rearranged amorphous SiO<sub>2</sub> with OH, then modified by adding 0.7 HF per nm², recoil ejection of Si(OH)2 from the surface, simulated at 0 K in a 1.45 nm² cell, one trajectory: Si(OH)<sub>2</sub> (2 Si-O bonds to the surface, Si 2.52 Å below the highest atom) kicked as a whole along the outward normal with 16.64 eV, the departing fragment being the kicked atoms plus any ligands held on them, less any that have broken away
functional: r²SCAN molecular dynamics
remark: a learned potential made the glass
F<sub>max</sub>, restoring force on the departing fragment: 6.76 eV/Å
rise of the departing fragment at the greatest force: 1.00 Å